As$_{5}$Te$_{7}$I [Cm], free holes by HSE06 + spin-orbit coupling → Seebeck coefficient at 600 K (doping 1e+18 per cm³) 286 μV/K, Seebeck coefficient at 600 K (doping 1e+19 per cm³) 428 μV/K, Seebeck coefficient at 600 K (doping 1e+20 per cm³) 237 μV/K, Seebeck coefficient at 600 K (doping 1e+21 per cm³) 58 μV/K
CuCaAs [P6$_{3}$/mmc], free holes by r²SCAN + spin-orbit coupling (remark: The undoped crystal's own electrons and holes change the coefficient by 10 μV/K or more up to 10¹⁹ per cm³ at 300 K, up to 10¹⁹ at 600 K and up to 10²⁰ at 900 K, and the second set's often at heavier doping and lower temperature too. Those values hang on the gap, and on giving electrons and holes the same relaxation time. r2SCAN usually makes a gap too narrow. HSE06 gives these bands a gap of 0.48 eV) → Seebeck coefficient at 900 K (doping 1e+18 per cm³) 48 μV/K, Seebeck coefficient at 900 K (doping 1e+19 per cm³) 59 μV/K, Seebeck coefficient at 900 K (doping 1e+20 per cm³) 109 μV/K